DFT results

Ga7NP3As3 (space group R3m) by MACE-MPA-0 (machine-learned potential) => arithmetic mean of the Voigt and Reuss shear moduli 32.24 GPa, VRH Young's modulus 84.59 GPa, single-crystal elastic constant C11 115.9 GPa, single-crystal elastic constant C12 60.25 GPa, single-crystal elastic constant C13 44.18 GPa, single-crystal elastic constant C33 147.2 GPa
AuCu2Li (space group I-4m2) by PET-MAD-S 1.6 (machine-learned potential) => B0 101 GPa
chromium oxide Cr2O (space group Pbcn) by PBEsol => density 7.044 g/cm3, mean nearest-neighbor separation 1.930 Å, a-axis length 4.772 Å, lattice parameter b 5.236 Å, c 4.528 Å, average distance from the O site to its 6 nearest neighbors 1.964 Å
TiTaCo4Ni2 intermetallic (space group Pmm2), fixed TiTaCo4Pt2 cell by LDA => total magnetic moment per atom 0.29 μB per atom
LaHfSbO6 (space group P312), +0.5% biaxial strain in the (11-20) plane by SevenNet-0 (machine-learned potential) => strain energy per atom 0.404 meV per atom, average in-plane normal stress (+ tensile, − compressive) 0.878 GPa
TiCu5 intermetallic (space group F-43m), +0.5% uniaxial strain parallel to [110] by HSE06 => mean atomic volume 12.9 Å^3/atom
RuFeZn4 (space group Pmmm) by SevenNet-0 (machine-learned potential) => B0 103 GPa
IrCu3Al4 (space group Cmmm) by r²SCAN => density 7.809 g/cm3, mean nearest-neighbor separation 2.560 Å, a-axis length 6.032 Å, lattice parameter b 11.77 Å, c 2.939 Å, average distance from the Ir site to its 8 nearest neighbors 2.588 Å